Calculated properties

compound & symmetry & case & lab value & theory & result \\
\hline
monoclinic Sr$_2$Pd$_2$Ag & C2/m & - & - & r2SCAN+rVV10 & average DOS within approximately ±0.4 eV of the Fermi level 0.343 states/eV per atom \\
monoclinic Pd$_2$GaAl$_2$ & C2/m & - & - & rev-vdW-DF2 & average DOS within approximately ±0.4 eV of the Fermi level 0.243 states/eV per atom \\
MgIn3 & Fmmm & - & - & HSE06 & average DOS within approximately ±0.4 eV of the Fermi level 0.373 states/eV per atom \\
C38-type MnAlGe & - & - & ordered moment = 1.7 μB (Cu2Sb type, for Mn, M(I) site) & r²SCAN & average DOS within approximately ±0.4 eV of the Fermi level 0.340 states/eV per atom; electron spin polarization in an energy window around E$_F$ 32.95 %; largest local magnetic moment (spin contribution) 2.583 μB \\
orthorhombic La$_3$Y$_3$Zn$_3$AlGa$_2$ & Imm2 & - & - & HSE06 & average DOS within approximately ±0.4 eV of the Fermi level 0.565 states/eV per atom; alloy formation enthalpy from the F$\bar{4}$3m parent compounds LaYZnAl and LaYZnGa -0.469 meV per atom \\
orthorhombic Zr$_2$Se & Cmcm & - & - & r²SCAN & average DOS within approximately ±0.4 eV of the Fermi level 0.557 states/eV per atom; largest normal-mode wavenumber at the simulation cell's Brillouin-zone center 243.5 cm-1 \\
orthorhombic HfAgGa & Amm2 & - & - & r²SCAN & average DOS within approximately ±0.4 eV of the Fermi level 0.489 states/eV per atom; ħω_p (directional average) 4.468 eV; (ρλ)_avg over directions 13.97 10⁻¹⁶ Ω m² \\
rhombohedral ordered Hf$_{0.5}$Zr$_{1.5}$NiGa$_3$ & R3m & - & - & PBEsol & average DOS within approximately ±0.4 eV of the Fermi level 0.793 states/eV per atom; shear modulus (VRH average) 79.33 GPa; Hill-averaged Young's modulus 200.6 GPa; largest normal-mode wavenumber at the simulation cell's Brillouin-zone center 299.5 cm-1; alloy formation enthalpy from the R$\bar{3}$m parent compounds Hf$_2$NiGa$_3$ and Zr$_2$NiGa$_3$ 0.526 meV per atom; Hill-averaged Poisson ratio 0.264 \\
rock-salt GaTe & Fm-3m & - & - & HISS & average DOS within approximately ±0.4 eV of the Fermi level 0.369 states/eV per atom \\
tetragonal Fe$_2$CoNiPd$_4$P$_4$ & I$\bar{4}$2m & - & - & r2SCAN-L & average DOS within approximately ±0.4 eV of the Fermi level 0.425 states/eV per atom \\
orthorhombic ZrMoS$_4$ & Pmmn & +3.6% uniaxial strain along [100] & - & optB88-vdW & average DOS within approximately ±0.4 eV of the Fermi level 0.621 states/eV per atom; strain energy 10.63 meV per atom; longitudinal stress in uniaxial tension (+) or compression (−) 4.338 GPa \\
monoclinic PtPd$_2$Tl & C2/m & - & - & optB88-vdW & average DOS within approximately ±0.4 eV of the Fermi level 0.823 states/eV per atom \\